near-interfacial V_O defect containing 2 added Cl atoms, a-Al2O3 on a-InGaZnO4 (0.2 Å deep in a-InGaZnO4, measured from interface 1) was studied in HISS (remark: one site in one model; not checked against measurements), where its binding energy (positive if bound) relative to 2 free Cl atoms (charge +1 before and after) equals 3.57 eV, its binding energy (positive if bound) relative to 2 free Cl atoms (charge 0 before and after) equals 4.64 eV and its binding energy (positive if bound) relative to 2 free Cl atoms (Fermi level at the CBM of amorphous InGaZnO4) equals 4.64 eV. near-interfacial V_O defect containing 2 added Cl atoms, a-HfO2 on a-In2O3 (0.6 Å deep in a-In2O3, measured from interface 1) was studied in HSE06 (remark: one site in one model; a lower structure may be missing; includes a wider rearrangement of the stack; not checked against measurements), where its binding energy (positive if bound) relative to 2 free Cl atoms (Fermi level at the CBM of amorphous In2O3) equals 3.24 eV. Within HSE06, an O vacancy with added 2 Cl near the interface of amorphous SiO2 on amorphous InGaZnO4 (model 2) (1.2 Å into the amorphous InGaZnO4 from interface 1) (remark: one site in one model; includes a wider rearrangement of the stack; not checked against measurements) is found to have a binding energy (positive if bound) relative to 2 free Cl atoms (charge +1 before and after) of 4.02 eV and a binding energy (positive if bound) relative to 2 free Cl atoms (charge 0 before and after) of 5.51 eV.